Task: estimate the DFT (PBEsol) result for a Sn-for-Si substitution in β-silicon nitride (space group #176) (neutral charge state) (remark: its small supercell probably lowers the symmetry).
Answer: d_Sn–N (3 nearest N) 1.97 angstrom, Sn–N bond-stretching force constant (3 nearest N neighbours) 17.3 eV/Å², d(Sn–N) for the 4th nearest N atom 1.99 angstrom and bond-stretching force constant k between Sn and its 4th closest N atom 15.7 eV/Å²

Task: estimate the DFT (PBEsol) result for Sn on Al's site in wurtzite AlN (space group P63mc) (charge -1).
Answer: d_Sn–N (3 nearest N) 2.15 angstrom, Sn–N bond-stretching force constant (3 nearest N neighbours) 8.6 eV/Å², d(Sn–N) for the 4th nearest N atom 2.67 angstrom and bond-stretching force constant k between Sn and its 4th closest N atom 1.0 eV/Å²